Simulation summary

| formula | symmetry | system | theory | remark | result |
|---|---|---|---|---|---|
| C6H6Br2N2O | P-1 | - | DD-RSH-CAM | - | calculated band gap 5.39 eV |
| PbCd2S3 | P3m1 | - | MACE-MPA-0 (machine-learned potential) | - | elastic constant C11 40.04 GPa; elastic constant C12 48.35 GPa; elastic constant C13 30.00 GPa; elastic constant C33 69.89 GPa; elastic constant C44 -22.68 GPa |
| NaAlS2 | P-3m1 | - | PBEsol+D3(BJ) | - | mean electron effective mass 0.44 m_e |
| TaW6Ru | P4/mmm | - | SevenNet-0 (machine-learned potential) | without LO-TO splitting | highest zone-center phonon frequency 172 cm-1 |
| HfZrO4 | Pm | - | r²SCAN | doubtful | hole mass (harmonic mean over directions) 2.922 m_e |
| CaGe4O9 | C2 | biaxially strained by -1% in the (010) plane | r²SCAN | - | mean electron effective mass 0.36 m_e |
| FeCo6Pt7 | C2/m | +3% biaxial strain parallel to (001), zero out-of-plane strain | EAM (force field) | - | energy relative to the unstrained cell 35.93 meV/atom; mean in-plane stress, positive in tension 14.17 GPa |
| Mo2Ir3Ni3 | P-6m2 | - | LDA | - | density of states within about 0.2 eV of the Fermi level 0.859 states/eV per atom |